DFT results

Q: What does PET-OMat-S (machine-learned potential) give for In3GaPSb2As (Pmm2) (-2% uniaxial strain along [001])?
A: The min. optical phonon freq. at Γ (imag. as negative) is 43.59 1/cm.